Calculated properties

According to r²SCAN, Si substituting for Ga (site 3 of 3) in Ga5Al2As7 [Imm2] (1 in 10) (remark: doubtful) has an energy of substitution of 1.73 eV. According to r2SCAN+SOC, RuCaB(100) [P4/nmm, No. 129] (9.9 Å film) has a workfunction of 3.51 eV. At the r²SCAN level, InZnHfSc(110) [P4mm, No. 99] (8.9 Å film) shows a mean distance to the closest neighbouring atom of 2.871 Å, a vertical distance between the film's topmost and bottommost nuclei of 7.183 Å and a minimum distance between any two atoms of 2.723 Å. At the HISS level, a sheet of AgNCO [P2₁/m, No. 11] (1 layer) shows an electron affinity (EA) of 4.01 eV. At the GGA-PBEsol level, rock-salt ScS [Fm-3m] shows an electronic density of states near the Fermi level (within about 0.4 eV) of 0.509 states/eV per atom. At the r²SCAN level, a neutral Pd_Zn center (13-fold site) in Zn₄PdHf [P4/mmm, No. 123] (24-atom cell) shows a mean radial displacement of the defect's first coordination shell (positive outward) of 0.009 Å and a maximum atomic displacement in the host lattice of 0.040 Å. According to HSE, a neutral Mn vacancy (site 1 of 2) in RuMn3S6 [R-3] (30-atom cell) (remark: not the ground state) has an electronic density of states near the Fermi level (within about 0.4 eV) of 0.254 states/eV per atom, a spin polarization P close to the Fermi level of 88.28 %, a net magnetic moment of the simulation cell (spin only) of 26 μB and a maximum atom-resolved spin moment of 3.761 μB. According to r2SCAN+SOC, AuPd₂Ca₄ [R3̄m, No. 166] has an electronic density of states near the Fermi level (within about 0.2 eV) of 0.430 states/eV per atom. At the N12 level, AlAu [P4/nmm, No. 129] shows an electronic density of states near the Fermi level (within about 0.4 eV) of 0.272 states/eV per atom. According to r²SCAN, Co₆MnP₄ [P6̄m2, No. 187] (remark: doubtful) has an isotropic shear modulus μ (Hill approximation) of 104.8 GPa, an E_Hill of 269.9 GPa, a C11 of 366.6 GPa, a C12 of 133.9 GPa, a C13 of 143.7 GPa and a C33 of 336.6 GPa. At the PET-OMat-S (machine-learned potential) level, Ga₆Ag₂Pt₇PdLa₄ [I4̄2m, No. 121] shows a formation enthalpy of -0.86 eV per atom. At the GGA-PBEsol level, a Gd_Y center in YBaF₅ [P4/mmm, No. 123] (1 in 4) shows a lattice parameter a of 3.846 Å, a lattice parameter c of 6.574 Å, a mean distance between the dopant and its 8 nearest neighbours of 2.312 Å and a relative change in mean atomic volume of 0.689 %. At the GGA-PBEsol level, Ni₈MoV [P4/m, No. 83] shows a cell volume per atom of 11.0 Å³ per atom. At the r²SCAN level, a neutral Mgᵢ center in GaMg₆O₈ [Fm3̄m, No. 225] (30-atom cell, from the pure elements) shows an E_form of -8.68 eV. At the HSE level, a (110) film of Yb2Si2O7 (about 11 Å thick, with Se for the outermost O) (remark: 4f levels left out) shows an electron affinity (EA) of 2.72 eV. According to GGA-PBEsol, a neutral Auᵢ center in SnAu₂Y₂ [P4₂/mnm, No. 136] (40-atom cell) has an electronic density of states near the Fermi level (within about 0.4 eV) of 0.457 states/eV per atom.